According to DFT (PBEsol), random substitution of zirconium by molybdenum in zirconium nitride (ZrN) (Fm-3m) (2.9 per 100 lattice sites, or 6% of the Zr sites) has a typical d_NN(Mo–Mo) of 4.89 Å, a typical nearest-neighbor distance from Mo to Zr of 3.08 Å, a typical nearest-neighbor distance from Mo to N of 2.24 Å, a typical d_NN(Zr–Zr) of 3.17 Å, a typical nearest-neighbor distance from Zr to N of 2.25 Å and a typical d_NN(N–N) of 3.18 Å.